First-principles data

Crystal & Symmetry & System & Functional & Remark & Result \\
\hline
short-circuited Pt(111)/Hf$_{0.5}$Zr$_{0.5}$O$_2$(111)/Pt(111) capacitor with the film in the ferroelectric Pca2_1 phase & - & 6 cation planes thick, ordered alloy, fcc Pt strained to fit the film, abrupt single-domain model, polarization counted from cubic fluorite, with 1 O added for each outermost cation at its top interface & r2SCAN+rVV10 & not checked against measurements; an electrode reconstructed; such voltages were far off in lab checks, mostly with the wrong sign & internal bias voltage at zero displacement field (top minus bottom electron barrier height) 0.69 V \\
monoclinic HfO$_2$ & - & tantalum substituting for hafnium neighboring carbon substituting for oxygen, charge 0, spin 1/2, on the O site with 4 Hf at a mean 2.20 Å, about C1 symmetry, nucleus: Hf with 6 O at 2.03 to 2.29 Å and 1 C at 2.25 Å, 2.25 Å from the atom with the most spin & PBEsol on HSE06 geometries & this charge is never the stable one & spin density integrated over the atom's Voronoi cell 0.025 electrons \\
non-crystalline In–Ga–Zn oxide with [In]:[Ga]:[Zn] = 1:2:1 & - & O atom (bonded to 2 Ga and 1 Zn at 1.83 to 2.04 Å), defect-free, quenched sample 5 & r2SCAN with semicore states & such values missed their lab check; a learned potential made the glass & ¹⁷O quadrupolar coupling constant C_Q 4.96 MHz \\
HfZrO4 & Pc & Mg on Hf's site next to Sr on Hf's site, polar orthorhombic phase, Hf and Zr in alternate (001) planes, charge 0 & r2SCAN & such values missed their lab check & initial-state O 1s core-level binding energy shift relative to the pristine crystal for an atom 1.6 Å from the defect center 2.12 eV; initial-state O 1s core-level binding energy shift relative to the pristine crystal for an atom 2.3 Å from the defect center -0.49 eV; initial-state O 1s core-level binding energy shift relative to the pristine crystal for an atom 2.4 Å from the defect center -0.29 eV; oxygen 1s initial-state core-level shift (CLS) in binding energy with respect to the pristine crystal, for the one atom with the lower value among 2 inequivalent types 2.6 Å from the center of the defect -0.46 eV; O 1s BE shift vs. defect-free bulk in the initial-state approximation (single atom 2.6 Å from the defect centre, higher-valued of 2 environments at this distance) -0.25 eV; initial-state O 1s core-level binding energy shift relative to the pristine crystal for an atom 2.7 Å from the defect center 3.18 eV \\